DFT results

At the MS2 level, the neutral Li interstitial in alpha-CaB2H8 (space group Fddd) (44-atom cell) shows a calculated largest Eg near the Fermi energy of 5.523 eV and a calculated energy gap between occupied and unoccupied states of 0.000 eV.

At the MS0 level, MgCdO2 (space group Pmmn) shows an electron band mass of 0.24 mₑ.

At the DFT-HSE06 level, In substituting for Zn in Ir2Zn2Ga (space group P4/mbm) (1 in 12) shows a near-Fermi-level density of states (DOS, window half-width ≈ 0.4 eV) of 0.207 states/eV per atom.

According to PET-OMat-S (machine-learned potential), a neutral Hg vacancy in Cu2HgO4 (space group I41/amd) (28-atom cell, from the pure elements) has a formation energy E_f of 2.63 eV.

According to r²SCAN+rVV10, a sheet of Cu2CrS4 (space group I-42m) (2 layers) has an electron affinity χ of 5.16 eV.

According to DFT-r2SCAN, a neutral W antisite on the Zn site in W2Ir3Zn (space group P4/mmm) (24-atom cell) has a mean outward relaxation of the nearest neighbours around the defect of -0.007 Å and a maximum displacement of a host atom from its unrelaxed position of 0.070 Å.

According to DFT-HSE06, the (110) surface of Pt4Pd5Zn (space group Pmmm) (9.0 Å film) has a near-Fermi-level density of states (DOS, window half-width ≈ 0.2 eV) of 0.814 states/eV per atom.

At the DFT-r2SCAN level, the (110) facet of NiAu2Zn (space group P4mm) (6.0 Å film) shows a near-Fermi-level density of states (DOS, window half-width ≈ 0.2 eV) of 0.476 states/eV per atom.

At the SevenNet-l3i5 (machine-learned potential) level, a neutral Nb monovacancy in TaNbW2 (space group Pmmm) (32-atom cell, from the pure elements) shows a formation energy E_f of 2.49 eV.

According to DFT-r2SCAN, Co incorporated on the Mn sublattice in a sheet of Ca2MnI6 (1 in 4) has a total spin magnetic moment of the cell of 18 μB and a max. atomic spin moment ms of 4.666 μB.

According to PET-OMat-S (machine-learned potential), the (110) facet of Ba3CaMg2 (space group P4/mmm) (9.0 Å film) has a surface energy γ of 0.29 J/m^2.

According to PBEsol+SOC, a (010) film of CrPt5 (about 12 Å thick, with Ni for the outermost Pt) has a net spin moment of 0.27 μ_B/atom.